Crystal; System; Theory; Remark; Result
β-Si3N4 (0001) slab with 6.0 surface NH2 and 6.0 surface NH per square nanometer; "etch step (*N)2SiF2 + HF(g) → (*N)SiF3 + *NH (HF breaking the Si-N back bond; once the site has reacted with 1 HF; the site also has a dative bond to *NH2), surface unit cell of 1.50 nm²"; r2SCAN+rVV10; -; "bond length of the newly formed Si–F bond in the product state 1.68 Å; bond length of the newly formed N–H bond in the product state 1.02 Å"
clean α-quartz SiO2(0001) with siloxane-bridge termination; "etch step (*O)2SiF2 + HF(g) + HF(g) → (*O)SiF3 + *OH + HF(g) (HF breaking the Si-O back bond, with a second HF as the proton's relay; once the site has reacted with 2 HF), 1.44 nm² supercell"; r2SCAN+rVV10; -; "d(Si–F) of the new bond in the product 1.56 Å; d(O–H) of the new bond in the product 0.97 Å"
4H-SiC(0001), with one H on each top Si atom; etch step (*C)3Si• + CH2F2(g) → (*C)3SiF + CH2F(g) (the dangling bond taking F from CH2F2), 0.98 nm² cell; r2SCAN+rVV10; on the hexagonally stacked one of this polytype's two terraces; d(Si–F) of the new bond in the product 1.61 Å
Si0.5Ge0.5(100) with coadsorbed OH (on every dimer Si) and H (on every dimer Ge) in an alternating-side pattern along the row; etch step (*Ge)2(*GeH)Si(OH) + HF(g) + HF(g) → (*Ge)2SiF(OH) + *GeH2 + HF(g) (HF breaking the Si-Ge dimer bond, with a second HF as the proton's relay), reacting Si: initial d(Si-O) = 1.66 Å, d(Si-Ge) = 2.39, 2.39, 2.46 Å, 2.46 Å bond broken, 1.22 nm² supercell; r2SCAN+rVV10; one random arrangement of the alloy; "d(Si–F) of the new bond in the product 1.61 Å; d(Ge–H) of the new bond in the product 1.53 Å"
OH-Si(111) (every atop Si site bearing one OH); etch step (*Si)3Si(OH) + HF(g) + HF(g) → (*Si)2SiF(OH) + *SiH + HF(g) (HF breaking the Si-Si back bond, with a second HF as the proton's relay), 1.15 nm² supercell; r2SCAN+rVV10; -; "d(Si–F) of the new bond in the product 1.63 Å; d(Si–H) of the new bond in the product 1.49 Å"
amorphous Si2N2O with 1.7 NH2, 3.4 OH and 3.4 NH per nm²; etch step (*N)(*O)2Si(NH2) + HF(g) → (*N)(*O)2SiF + NH3(g) (HF replacing NH2), at the Si that starts bonded to O at 1.63, O at 1.64, N at 1.71 and N at 1.72 Å, whose 1.71 Å bond breaks, 1.18 nm² cell; r2SCAN+rVV10; "its edge-sharing tetrahedra may be unusually reactive; one patch of a glass that a learned potential made; one site of one small amorphous model; the surface is metastable, as it has a lower form"; d(Si–F) of the new bond in the product 1.59 Å